| formula | symmetry | theory | result |
|---|---|---|---|
| Cs₂IrI₂Cl₄ | I4/mmm, No. 139 | r²SCAN+rVV10 | resistivity × MFP, worst axis 75.0 ×10⁻¹⁶ Ω m²; spin polarization of the current -100 % |
| K₂SrInAs₂ | Pmc2₁, No. 26 | r²SCAN+rVV10 | resistivity × MFP, worst axis 614 ×10⁻¹⁶ Ω m² |